crystal & symmetry & theory & result \\
\hline
Y2IrAu & Fm-3m & r2SCAN & shear modulus 37.5 GPa; Young's modulus 102 GPa; Poisson's ratio 0.35; ρ 11 g/cm³; K 116 GPa; universal elastic anisotropy index 0.00 \\
tetragonal Be4Te3Se & P-4m2, no. 115 & HSE06 & calculated direct gap E_g^dir 2.62 eV; calculated band gap with SOC 2.33 eV; calculated minimum vertical band gap in the presence of SOC 2.33 eV \\